A (112̄0) slab of MgPt₂Zn₂Ga₂ (R3̄m, no. 166) (6.5 Å thick film) was studied in r2SCAN, where its average DOS within approximately ±0.2 eV of the Fermi level equals 0.382 states/eV per atom. Within HSE06, the (110) surface of Ni2AgCu5 (Pmm2) (8.3 Å film) (remark: doubtful: it includes the strain energy of another functional's geometry) is found to have a surface energy of 1.27 J/m2. The (110) surface of VMn2Co (Fm-3m) (4.0 Å film) was studied in PBEsol (remark: doubtful), where its near-E_F spin polarization equals -17.06 % and its maximum site-projected spin moment equals 2.634 μB. Cu₃Al₂Te₆ (R3, no. 146) was studied in r2SCAN, where its average DOS within approximately ±0.4 eV of the Fermi level equals 0.502 states/eV per atom. Within PBEsol+SOC, a (010) film of CrPt₅ (t ≈ 12 Å, outermost Pt atoms replaced with Ni) is found to have a magnetic moment of 0.27 μB per atom. As substituting for S in 2H-NbS2 (P63/mmc) (1 in 16) was studied in MS-B86bl (remark: doubtful: it includes the strain energy of another functional's geometry), where its substitution energy equals 1.74 eV. Within PET-MAD-S 1.6 (machine-learned potential), the (11-20) surface of SnC (R-3m) (3.5 Å film) is found to have a surface energy of 0.56 J/m2. Within r2SCAN, MgLaCu (P-62m) is found to have a density of 5.261 g/cm3, a mean nearest-neighbour (NN) spacing of 2.925 angstrom and a minimum interatomic distance of 2.717 angstrom.